Simulation summary

r2SCAN on HSE06 geometries predicts that a defect pair of a C dopant on an Al site and a Zr dopant on an Al site in alpha-alumina [R-3c] (charge +1, spin 1/2, about C3 symmetry, nucleus: O with 4 Al at 1.84 to 2.00 Å, 3.86 Å from the atom with the most spin, mean of 3 alike) (remark: this charge is never the stable one; in a test radical the isotropic part was over 25% off the all-electron value) has a ¹⁷O A_iso of -6.86 MHz and an anisotropic ¹⁷O hyperfine coupling constant b (A∥ = a + 2b) of -0.83 MHz. PBEsol on HSE06 geometries predicts that a defect pair of a C dopant on an O site and an In dopant on a Hf site in monoclinic hafnium oxide (charge 0, spin 1/2, on the O site with 3 Hf at a mean 2.08 Å, about C1 symmetry, nucleus: O with 3 Hf at 2.05 to 2.10 Å, 2.82 Å from the atom with the most spin) has a ¹⁷O A_iso of -7.14 MHz, an anisotropic ¹⁷O hyperfine coupling constant b (A∥ = a + 2b) of -3.80 MHz, a ¹⁷O quadrupolar coupling constant CQ of -0.65 MHz and a spin density integrated over the atom's Voronoi cell of 0.025 electrons. r2SCAN on HSE06 geometries predicts that a Rh dopant on a Zr site in monoclinic zirconia (charge +1, spin 1, about C1 symmetry, nucleus: O with 1 Rh at 2.08 Å and 3 Zr at 2.18 to 2.32 Å, 2.08 Å from the atom with the most spin) (remark: in a test radical the isotropic part was over 25% off the all-electron value) has a ¹⁷O A_iso of -2.91 MHz and an anisotropic ¹⁷O hyperfine coupling constant b (A∥ = a + 2b) of -2.75 MHz.